At the HSE06 on r²SCAN geometries level, an In atom (neighbours O at 1.99, 2.15, 2.16 and 2.26 Å; H at 1.84 Å; nearest metal Ga at 3.01 Å; 1.84 Å from the defect) at an O vacancy holding one H (charge 0; as H on metal; the missing O was bonded to 2 In and 1 Zn; nearest metals In at 2.1 Å, Zn at 2.5 Å, In at 2.5 Å, Zn at 2.6 Å and Zn at 3.7 Å) in amorphous InGaZnO4 of low density (4.75 g/cm³) (remark: not checked against measurements; a learned potential made the glass; this method's Ga and In couplings were 30 to 70% too small in two measured radicals; the isotropic part lacks core polarization; this form is never the stable one in HSE06) shows an A$_{iso}$(¹¹⁵In) of 112 MHz, a ¹¹⁵In hyperfine coupling tensor principal component (smallest in magnitude) of 106 MHz, a ¹¹⁵In HFCC (intermediate-magnitude principal component) of 107 MHz and a largest-magnitude eigenvalue of the In-115 hyperfine matrix of 123 MHz.